First-principles data

r2SCAN+rVV10 predicts that henmilite (Ca2Cu[B(OH)4]2(OH)4) (P-1) has a shear modulus of 24 GPa and a Young's modulus of 62 GPa.

r2SCAN+rVV10 predicts that rhombohedral B6 Ba2 Ca1 O12 (No. 148) has a bulk modulus of 61 GPa.